tetragonal Ti4Co5Pt (space group No. 123) was studied in PBE, where its ΔHf equals -0.34 eV per atom.

Within PBEsol, trigonal ordered In0.5Al0.5N (space group No. 156) is found to have a ΔHf of -0.66 eV per atom.

orthorhombic Sr2ZrTiO6 (space group No. 25) was studied in PBEsol, where its ΔHf equals -3.29 eV per atom.

Within WC, monoclinic Ta2W3NbC6 (space group No. 8) (remark: doubtful: it includes the strain energy of another functional's geometry) is found to have a ΔHf of -0.27 eV per atom.

monoclinic HfGeSiS6 (space group No. 3) was studied in SevenNet-l3i5 (machine-learned potential), where its ΔHf equals -0.57 eV per atom.

Within rev-vdW-DF2, rhombohedral GeSn2N4 (space group No. 160) is found to have a ΔHf of 0.19 eV per atom.

Within PBEsol, Al5SbAs4 (space group R3m) is found to have a ΔHf of -0.34 eV per atom.

orthorhombic HfZrMo2Si2 (space group No. 26) was studied in MS2 (remark: doubtful: it includes the strain energy of another functional's geometry), where its ΔHf equals -0.66 eV per atom.

Within MACE-MPA-0 (machine-learned potential), Ti3Ir3Ge2Si (space group P3) (remark: doubtful) is found to have a ΔHf of -0.77 eV per atom.

Within PBEsol, cubic Mn3GaN (space group No. 221) (remark: doubtful: it includes the strain energy of another functional's geometry) is found to have a ΔHf of -0.36 eV per atom.

Within PBE, hexagonal Pt2Cu3Al3 (space group No. 187) is found to have a ΔHf of -0.46 eV per atom.

hexagonal CsInO2 (space group No. 194) was studied in PBEsol, where its ΔHf equals -1.53 eV per atom.

Within PBE, TiTaRu2 (space group P4/mmm) is found to have a ΔHf of -0.55 eV per atom.

orthorhombic Fe2CoPt3Ni2 (space group No. 25) was studied in MACE-MPA-0 (machine-learned potential), where its ΔHf equals -0.17 eV per atom.

trigonal Zr2Si4C5Ge (space group No. 156) was studied in PET-MAD-S 1.6 (machine-learned potential) (remark: doubtful: it includes the strain energy of another functional's geometry), where its ΔHf equals -0.10 eV per atom.

monoclinic ordered W0.6Mo0.4Si2 (space group No. 12) was studied in revTPSS (remark: doubtful: it includes the strain energy of another functional's geometry), where its ΔHf equals -0.56 eV per atom.

cubic Al3Te4 (space group No. 227) was studied in MACE-MPA-0 (machine-learned potential), where its ΔHf equals -0.40 eV per atom.

Within PBE, Mg2CdZnO4 (space group Pm) (remark: doubtful: it includes the strain energy of another functional's geometry) is found to have a ΔHf of -1.89 eV per atom.

W3MoS8 (space group P-6m2) was studied in PBE (remark: doubtful: it includes the strain energy of another functional's geometry), where its ΔHf equals -0.86 eV per atom.

rhombohedral LiScF4 (space group No. 166) was studied in PBE, where its ΔHf equals -3.49 eV per atom.

monoclinic Sc2InBN4 (space group No. 10) was studied in PBEsol, where its ΔHf equals -0.92 eV per atom.

LaLuTi2O6 (space group I-42m) was studied in PBEsol, where its ΔHf equals -3.21 eV per atom.

Within PBEsol, Cs6ZnSnSe6 (space group Cm) is found to have a ΔHf of -1.03 eV per atom.

Within rev-vdW-DF2, orthorhombic W3ZrSe8 (space group No. 25) is found to have a ΔHf of -0.64 eV per atom.

Within PBEsol, tetragonal HgGa2S4 (space group No. 111) (remark: doubtful: it includes the strain energy of another functional's geometry) is found to have a ΔHf of -0.56 eV per atom.

orthorhombic Zn2CrGe2 (space group No. 44) was studied in PBEsol, where its ΔHf equals 0.23 eV per atom.

CdZnSeTe (space group Pmm2) was studied in PBE, where its ΔHf equals -0.53 eV per atom.

cubic Sr2SnTiO6 (space group No. 225) was studied in PBE (remark: doubtful: it includes the strain energy of another functional's geometry), where its ΔHf equals -2.64 eV per atom.

A sheet of Ni2SeTe was studied in PBEsol (remark: doubtful), where its ΔHf equals -0.17 eV per atom.

hexagonal NbSiC2 (space group No. 186) was studied in PBEsol, where its ΔHf equals 0.14 eV per atom.

Within SevenNet-0 (machine-learned potential), monoclinic W7Re (space group No. 12) is found to have a ΔHf of -0.03 eV per atom.

Within PBE, trigonal SnSi5 (space group No. 156) is found to have a ΔHf of 0.11 eV per atom.